Computed values

We ran DFT-r2SCAN on boron nitride (#187) (+4.5% (0001) biaxial strain, out-of-plane dimension fixed) (remark: doubtful) and found that its hole mass (harmonic mean over directions) is 1.018 m_e. We ran PBE+D3(BJ) on InGaAl2O6 (#6) (remark: doubtful) and found that its hole mass (harmonic mean over directions) is 2.702 m_e. When Al3B5N8 (#44) is calculated with PBE+D3(BJ), the hole mass (harmonic mean over directions) is 1.389 m_e. We ran DFT-PBE on HgZnPt2F12 (#2) (remark: doubtful) and found that its hole mass (harmonic mean over directions) is 3.483 m_e. When Sn2SiGeO8 (Pmmm) (+0.5% biaxial strain in the (001) plane) is calculated with DFT-PBEsol, the hole mass (harmonic mean over directions) is 1.671 m_e, the energy relative to the unstrained cell is 0.875 meV/atom and the mean in-plane stress, positive in tension is 2.923 GPa. When Na2SiMoO6 (#148) is calculated with LAK (remark: doubtful), the hole mass (harmonic mean over directions) is 1.664 m_e. When NaLaHf2O6 (Amm2) (at 4 GPa) is calculated with DFT-PBE, the hole mass (harmonic mean over directions) is 1.415 m_e. We ran RPBE on Sc5GaN6 (#12) (in the Sc5InN6 lattice) and found that its hole mass (harmonic mean over directions) is 0.435 m_e. When lead(II) zirconate (#38) (+2% [010] uniaxial strain) is calculated with DFT-PBE, the hole mass (harmonic mean over directions) is 0.619 m_e, the energy relative to the unstrained cell is 2.995 meV/atom and the uniaxial stress, positive in tension is 3.366 GPa. We ran PBE+D3(BJ) on In3GaSe3S (#156) (biaxial ε_∥ = +0.5%, (0001) plane) and found that its hole mass (harmonic mean over directions) is 0.130 m_e, its energy relative to the unstrained cell is 0.338 meV/atom and its mean in-plane stress, positive in tension is 0.413 GPa. We ran optB88-vdW on In3AlN4 (Pm) (+0.75% biaxial strain in the (100) plane) and found that its hole mass (harmonic mean over directions) is 0.184 m_e. When yttrium monoaluminate (#74) (ε = -2.25% along [100], all other strain components zero) is calculated with DFT-PBEsol, the hole mass (harmonic mean over directions) is 0.945 m_e, the energy relative to the unstrained cell is 6.734 meV/atom and the uniaxial stress, positive in tension is -9.300 GPa. We ran DFT (LDA) on LiCuCl2 (#166) (pressurized to 12 GPa) and found that its hole mass (harmonic mean over directions) is 1.171 m_e. We ran revPBE on caesium hexafluorozirconate (#164) (remark: doubtful) and found that its hole mass (harmonic mean over directions) is 2.703 m_e. When ZrSiC2 (#8) (pressurized to 6 GPa) is calculated with optB86b-vdW (remark: doubtful: the gap is so narrow that the bands may be inverted), the hole mass (harmonic mean over directions) is 1.585 m_e. When Mg4SnSiO8 (#216) is calculated with SCAN (remark: doubtful), the hole mass (harmonic mean over directions) is 3.425 m_e.